Calculated properties

Crystal	Space group	System	Theory	Remark	γ_surf [J m-2]
rock-salt PbS(1 1 0) surface	-	slab thickness = 10.4 Å	DFT (PBEsol)	-	0.5
tetragonal YNi2Si2(1 0 0) surface	I4/mmm, No. 139	slab thickness = 7.9 Å	r2SCAN meta-GGA	doubtful: it includes the strain energy of another functional's geometry	1.9